Computed values

BNB adsorbate on Ir(111) / r2SCAN+rVV10//rev-vdW-DF2 (remark: the same calculation in rev-vdW-DF2 missed its lab check) / reaction energy to form it from the gases BH₃, NH₃ and H₂ -3.09 eV
interstitial H near the interface of amorphous SiO2 on amorphous InGaZnO4, 6.0 Å into the amorphous InGaZnO4 from interface 2, bonded to 1 O at charge +1, bonded to 1 In + 1 Zn at charge -1, Fermi level at the VBM of amorphous InGaZnO4, against H2 molecules / HISS (remark: one site in one model; not checked against measurements) / defect formation energy in charge state +1 -3.85 eV